Calculated properties

crystal, theory, Drude plasma energy ħΩ_p [eV], "vF,rms [×10⁵ m/s]", figure of merit ρ0λ [×10⁻¹⁶ Ω m²]
C15 YNi2, r²SCAN, 2.97, 3.71, 22.4